Computed values

[PBE] Co3NiPt4 in Im-3m: mean density of states in a window of roughly ±0.2 eV centred on E_F = 1.622 states/eV per atom, spin polarisation of the electronic states near the Fermi level = -83.91 %, largest single-site spin moment (m_max) = 2.069 Bohr magnetons
[LDA] KCdI3 in Pm-3m: mean density of states in a window of roughly ±0.2 eV centred on E_F = 0.372 states/eV per atom
[PBEsol] B2CdSbSc6 in P4/mmm: mean density of states in a window of roughly ±0.2 eV centred on E_F = 0.749 states/eV per atom
[BLYP] Bi2PbY in P4/mmm (remark: doubtful: it relaxed to a cell whose proportions differ from the given one's by over 8%): mean density of states in a window of roughly ±0.2 eV centred on E_F = 0.633 states/eV per atom, mean magnitude of the group velocity on the Fermi surface = 5.963 10⁵ m/s
[LDA] BN2Sc in P-6m2 (remark: doubtful): mean density of states in a window of roughly ±0.2 eV centred on E_F = 0.168 states/eV per atom
[PBE] Ag3Co in R-3m: mean density of states in a window of roughly ±0.2 eV centred on E_F = 0.752 states/eV per atom, mean magnitude of the group velocity on the Fermi surface = 4.169 10⁵ m/s, spin polarisation of the electronic states near the Fermi level = -62.86 %, largest single-site spin moment (m_max) = 1.918 Bohr magnetons
[r2SCAN] Al4BaGe4Zr in P2/m: mean density of states in a window of roughly ±0.2 eV centred on E_F = 0.408 states/eV per atom
[r2SCAN] Ge2NbSi2Ti3 in Pmm2, (001) biaxial strain, ε = +1.6%: mean density of states in a window of roughly ±0.2 eV centred on E_F = 0.461 states/eV per atom, strain energy = 6.845 meV atom⁻¹, average in-plane stress (σ_xx + σ_yy)/2 (tensile > 0) = 4.538 GPa
[PBE] MnO6Sr2Ti in P4/mmm (remark: not the ground state; doubtful): mean density of states in a window of roughly ±0.2 eV centred on E_F = 0.063 states/eV per atom, spin polarisation of the electronic states near the Fermi level = 96.15 %
[PBE] CoLa2S6Ti in Fm-3m (remark: doubtful): mean density of states in a window of roughly ±0.2 eV centred on E_F = 0.256 states/eV per atom, spin polarisation of the electronic states near the Fermi level = 35.81 %, largest single-site spin moment (m_max) = 0.558 Bohr magnetons
[PBEsol] AsIn4P3 in R-3m, (10-10) biaxial strain, ε = -2.4%: mean density of states in a window of roughly ±0.2 eV centred on E_F = 0.476 states/eV per atom, strain energy = 10.20 meV atom⁻¹, average in-plane stress (σ_xx + σ_yy)/2 (tensile > 0) = -3.374 GPa
[LDA] Ge2InSbTe5 in P3m1: mean density of states in a window of roughly ±0.2 eV centred on E_F = 0.342 states/eV per atom
[RPBE] N4Nb3V in P-6m2: mean density of states in a window of roughly ±0.2 eV centred on E_F = 0.143 states/eV per atom
[r2SCAN] YGe3 in Cmcm, -3% biaxial strain in the (001) plane, other dimensions held: mean density of states in a window of roughly ±0.2 eV centred on E_F = 0.281 states/eV per atom, strain energy = 23.12 meV atom⁻¹, average in-plane stress (σ_xx + σ_yy)/2 (tensile > 0) = -6.392 GPa
[r2SCAN] FeNiB2 in Pmc21 (remark: doubtful): mean density of states in a window of roughly ±0.2 eV centred on E_F = 0.159 states/eV per atom
[GFN1-xTB (tight binding)] NbSSe3W in P3m1, (0001)-plane biaxial strain: +2%, cell clamped out of plane (remark: doubtful: it relaxed to a cell whose proportions differ from the given one's by over 8%): mean density of states in a window of roughly ±0.2 eV centred on E_F = 0.821 states/eV per atom, strain energy = 7.583 meV atom⁻¹, average in-plane stress (σ_xx + σ_yy)/2 (tensile > 0) = 3.147 GPa
[AM05] HfCoGe2Si2 in R3m, -1% biaxial strain in the (11-20) plane: mean density of states in a window of roughly ±0.2 eV centred on E_F = 0.266 states/eV per atom, strain energy = 2.484 meV atom⁻¹, average in-plane stress (σ_xx + σ_yy)/2 (tensile > 0) = -2.532 GPa
[LDA] As4Mo4PW in Cm, (001) biaxial strain, ε = +0.8%: mean density of states in a window of roughly ±0.2 eV centred on E_F = 0.456 states/eV per atom, strain energy = 2.767 meV atom⁻¹, average in-plane stress (σ_xx + σ_yy)/2 (tensile > 0) = 3.436 GPa
[LDA] BiSe4V in Cm: mean density of states in a window of roughly ±0.2 eV centred on E_F = 0.571 states/eV per atom, largest single-site spin moment (m_max) = 0.000 Bohr magnetons
[PBE] CrMo2N4Ta in P-6m2, [11-20] axis strained uniaxially by -2.25%: mean density of states in a window of roughly ±0.2 eV centred on E_F = 0.452 states/eV per atom
[PBE] PtSSe3V in Pm (remark: doubtful): mean density of states in a window of roughly ±0.2 eV centred on E_F = 0.283 states/eV per atom, spin polarisation of the electronic states near the Fermi level = 55.88 %
[r2SCAN] AlCuLa2 in P4/mmm, [001] axis strained uniaxially by -1.5%: mean density of states in a window of roughly ±0.2 eV centred on E_F = 0.792 states/eV per atom, mean magnitude of the group velocity on the Fermi surface = 3.466 10⁵ m/s
[PBEsol] N2TaTi in P-6m2, 2 GPa: mean density of states in a window of roughly ±0.2 eV centred on E_F = 0.432 states/eV per atom, mean magnitude of the group velocity on the Fermi surface = 3.925 10⁵ m/s
[r2SCAN+rVV10] SSeV in P3m1, (0001) biaxial strain, ε = +1.6%: mean density of states in a window of roughly ±0.2 eV centred on E_F = 0.388 states/eV per atom, spin polarisation of the electronic states near the Fermi level = 56.83 %, largest single-site spin moment (m_max) = 1.235 Bohr magnetons
[r2SCAN] PdSn4 in Ccce, -1% uniaxial strain along [001]: mean density of states in a window of roughly ±0.2 eV centred on E_F = 0.340 states/eV per atom, strain energy = 0.620 meV atom⁻¹, uniaxial stress (tension positive) = -0.725 GPa
[PBE] Co6TaW in P-6m2: mean density of states in a window of roughly ±0.2 eV centred on E_F = 0.941 states/eV per atom
[WC] hcp Cu in P6_3/mmc, (11-20) biaxial strain, ε = +1%: mean density of states in a window of roughly ±0.2 eV centred on E_F = 0.325 states/eV per atom, mean magnitude of the group velocity on the Fermi surface = 9.673 10⁵ m/s
[r2SCAN] Ca2LiMg in Fm-3m, (001) biaxial strain, ε = -1.5%: mean density of states in a window of roughly ±0.2 eV centred on E_F = 0.999 states/eV per atom, mean magnitude of the group velocity on the Fermi surface = 4.747 10⁵ m/s
[MS2] NbS2Se2W in P3m1, (0001)-plane biaxial strain: -2.4%, cell clamped out of plane: mean density of states in a window of roughly ±0.2 eV centred on E_F = 0.442 states/eV per atom
[LDA] BiGa4Sb3 in Pmm2 (remark: doubtful): mean density of states in a window of roughly ±0.2 eV centred on E_F = 0.015 states/eV per atom
[PBEsol] AlCr6Ga in Pm-3: mean density of states in a window of roughly ±0.2 eV centred on E_F = 0.659 states/eV per atom
[rev-vdW-DF2] MoSe2TaTe2 in P3m1, (0001)-plane biaxial strain: +2.4%, cell clamped out of plane: mean density of states in a window of roughly ±0.2 eV centred on E_F = 0.523 states/eV per atom, average in-plane stress (σ_xx + σ_yy)/2 (tensile > 0) = 3.786 GPa